| Compound | Symmetry | Method | Alloy formation enthalpy from the P21/m parent compounds CaAl$_2$O$_4$ and CaIn$_2$O$_4$ [meV/atom] |
|---|---|---|---|
| ordered CaAl$_{1.5}$In$_{0.5}$O$_4$ | No. 6 | DFT-LDA | 51.85 |